We ran DFT-PBEsol on the (11-20) surface plane of ferroelectric LiNbO3 (R3c, No. 161) (film 10.3 angstroms in thickness) and found that its mean distance to the nearest neighbour is 1.877 Å, its distance between the film's outermost nuclei is 9.619 Å and its shortest distance between two atoms is 1.767 Å.

We ran DFT-PBEsol on the (100) surface of monoclinic GaAlO3 (C2/m) (5.8 Å film) and found that its mean distance to the nearest neighbour is 1.839 Å, its distance between the film's outermost nuclei is 4.030 Å and its shortest distance between two atoms is 1.821 Å.

When the (110) surface plane of YAl2N3 (Cmc21, No. 36) (film 15.0 angstroms in thickness) is calculated with DFT-PBEsol, the mean distance to the nearest neighbour is 1.928 Å, the distance between the film's outermost nuclei is 13.51 Å and the shortest distance between two atoms is 1.814 Å.

When a (111) film of TiPt3 (about 9 Å thick, with Ni for the outermost Pt) is calculated with DFT-PBEsol, the mean distance to the nearest neighbour is 2.474 Å, the height between the outermost atoms is 6.340 Å and the distance from a replaced site to the nearest atom of the rest of the film is 2.382 Å.

We ran r2SCAN+D3(BJ) on an ultrathin sheet of ordered Sn0.5Ge0.5Bi2Se4 (Cm, No. 8) (1 layer thick) and found that its mean distance to the nearest neighbour is 2.817 Å, its height between the outermost atoms is 10.90 Å, its lattice constant a is 4.083 Å and its lattice constant b is 7.072 Å.

When the (110) surface plane of TiCo2Hg (Fm-3m, No. 225) (film 4.3 angstroms in thickness) is calculated with DFT-PBE, the mean distance to the nearest neighbour is 2.326 Å, the distance between the film's outermost nuclei is 3.095 Å and the shortest distance between two atoms is 2.209 Å.

We ran DFT-r2SCAN on the (110) surface plane of rock-salt ZnO (Fm-3m, No. 225) (film 15.1 angstroms in thickness) and found that its mean distance to the nearest neighbour is 2.081 Å, its distance between the film's outermost nuclei is 13.49 Å and its shortest distance between two atoms is 2.027 Å.

We ran DFT (LDA) on the (11-20) surface plane of Ni2Al5 (R-3m, No. 166) (film 5.6 angstroms in thickness) and found that its mean distance to the nearest neighbour is 2.390 Å, its distance between the film's outermost nuclei is 4.381 Å and its shortest distance between two atoms is 2.286 Å.

We ran DFT (LDA) on the (100) surface plane of β-Ga2O3 (film 5.9 angstroms in thickness) and found that its mean distance to the nearest neighbour is 1.850 Å, its distance between the film's outermost nuclei is 4.062 Å and its shortest distance between two atoms is 1.836 Å.

We ran DFT-PBE on the (001) surface of orthorhombic PtSi (Pnma) (9.0 Å film) and found that its mean distance to the nearest neighbour is 2.414 Å, its distance between the film's outermost nuclei is 8.019 Å and its shortest distance between two atoms is 2.382 Å.

We ran DFT-PBE on the (11-20) surface plane of ordered CdS0.5Se0.5 (P3m1, No. 156) (film 6.4 angstroms in thickness) and found that its mean distance to the nearest neighbour is 2.538 Å, its distance between the film's outermost nuclei is 4.715 Å and its shortest distance between two atoms is 2.472 Å.

When the (100) surface of ZnAs (Pbca) (8.6 Å film) is calculated with DFT-PBE, the mean distance to the nearest neighbour is 2.456 Å, the distance between the film's outermost nuclei is 7.875 Å and the shortest distance between two atoms is 2.421 Å.

When the (11-20) surface of CuPt-ordered InGaP2 (R3m) (8.1 Å film) is calculated with DFT-PBE, the mean distance to the nearest neighbour is 2.411 Å, the distance between the film's outermost nuclei is 6.832 Å and the shortest distance between two atoms is 2.348 Å.

We ran DFT-PBE on a film, in (001) orientation, of AuSn4 (t ≈ 10 Å, outermost Sn atoms replaced with Sb) and found that its mean distance to the nearest neighbour is 2.836 Å, its height between the outermost atoms is 8.774 Å and its distance from a replaced site to the nearest atom of the rest of the film is 2.758 Å.

We ran DFT-PBEsol on the (110) surface plane of Fe3NiB2 (Fmm2, No. 42) (film 5.4 angstroms in thickness) and found that its mean distance to the nearest neighbour is 2.041 Å, its distance between the film's outermost nuclei is 4.614 Å and its shortest distance between two atoms is 1.955 Å.

We ran DFT-PBE on the (001) surface plane of B1 InN (film 11.8 angstroms in thickness) and found that its mean distance to the nearest neighbour is 2.337 Å, its distance between the film's outermost nuclei is 9.386 Å and its shortest distance between two atoms is 2.332 Å.

When an ultrathin sheet of AlCl3 (C2/m, No. 12) (N = 2 layers) is calculated with PBE+D3(BJ), the mean distance to the nearest neighbour is 2.332 Å, the height between the outermost atoms is 8.584 Å and the mean spacing of the layers is 5.906 Å.

We ran DFT-PBEsol on the (110) surface plane of HfNiSi (F-43m, No. 216) (film 6.1 angstroms in thickness) and found that its mean distance to the nearest neighbour is 2.385 Å, its distance between the film's outermost nuclei is 4.118 Å and its shortest distance between two atoms is 2.350 Å.

When the (010) surface of Ca2SnO4 (Pbam) (4.8 Å film) is calculated with DFT-PBEsol, the mean distance to the nearest neighbour is 2.102 Å, the distance between the film's outermost nuclei is 3.528 Å and the shortest distance between two atoms is 2.040 Å.

When an ultrathin sheet of GeGa2Te4 (R3m, No. 160) (1 layer thick) is calculated with rev-vdW-DF2, the mean distance to the nearest neighbour is 2.790 Å, the height between the outermost atoms is 10.25 Å and the lattice constant a is 4.052 Å.

When a film, in (0001) orientation, of CrSn2 (t ≈ 7 Å, outermost Cr atoms replaced with Mo) is calculated with DFT-PBEsol, the mean distance to the nearest neighbour is 2.804 Å, the height between the outermost atoms is 5.263 Å and the distance from a replaced site to the nearest atom of the rest of the film is 2.659 Å.

When the (010) surface plane of orthorhombic LaTaO4 (film 7.5 angstroms in thickness) is calculated with DFT-PBE, the mean distance to the nearest neighbour is 2.032 Å, the distance between the film's outermost nuclei is 5.701 Å and the shortest distance between two atoms is 1.879 Å.

When the (0001) surface plane of Mn3Fe4 (R-3m, No. 166) (film 11.2 angstroms in thickness) is calculated with DFT-PBEsol (remark: doubtful), the mean distance to the nearest neighbour is 2.292 Å, the distance between the film's outermost nuclei is 10.21 Å and the shortest distance between two atoms is 2.188 Å.

We ran DFT-PBEsol on the (001) surface plane of C11b MoSi2 (film 11.7 angstroms in thickness) and found that its mean distance to the nearest neighbour is 2.544 Å, its distance between the film's outermost nuclei is 10.21 Å and its shortest distance between two atoms is 2.499 Å.

We ran DFT-PBEsol on the (101) surface plane of BeTa2 (I4/mcm, No. 140) (film 9.4 angstroms in thickness) and found that its mean distance to the nearest neighbour is 2.453 Å, its distance between the film's outermost nuclei is 7.917 Å and its shortest distance between two atoms is 2.329 Å.

When the (11-20) surface of CdHgTe2 (P3m1) (6.9 Å film) is calculated with DFT-r2SCAN, the mean distance to the nearest neighbour is 2.787 Å, the distance between the film's outermost nuclei is 5.022 Å and the shortest distance between two atoms is 2.764 Å.

When the (10-10) surface plane of CoZnTe2 (P-3m1, No. 164) (film 3.6 angstroms in thickness) is calculated with DFT-PBEsol, the mean distance to the nearest neighbour is 2.556 Å, the distance between the film's outermost nuclei is 2.537 Å and the shortest distance between two atoms is 2.549 Å.

When the (10-10) surface plane of Ta2NbN3 (P-62m, No. 189) (film 17.7 angstroms in thickness) is calculated with DFT-PBE, the mean distance to the nearest neighbour is 2.192 Å, the distance between the film's outermost nuclei is 16.06 Å and the shortest distance between two atoms is 2.046 Å.

When an ultrathin sheet of TiSnSe4 (C2/m, No. 12) (N = 3 layers) is calculated with PBE+D3(BJ), the mean distance to the nearest neighbour is 2.593 Å, the height between the outermost atoms is 15.14 Å and the mean spacing of the layers is 5.970 Å.

When an ultrathin sheet of SiP2 (Pbam, No. 55) (1 layer thick) is calculated with PBE+D3(BJ), the mean distance to the nearest neighbour is 2.258 Å, the height between the outermost atoms is 5.581 Å, the lattice constant a is 3.438 Å and the lattice constant b is 9.739 Å.

When the (100) surface plane of InBi (P4/nmm, No. 129) (film 9.9 angstroms in thickness) is calculated with DFT-PBE, the mean distance to the nearest neighbour is 3.165 Å, the distance between the film's outermost nuclei is 7.340 Å and the shortest distance between two atoms is 3.160 Å.

When the (11-20) surface of ZrTiInN (P-6m2) (6.4 Å film) is calculated with DFT-PBE, the mean distance to the nearest neighbour is 2.283 Å, the distance between the film's outermost nuclei is 4.865 Å and the shortest distance between two atoms is 1.937 Å.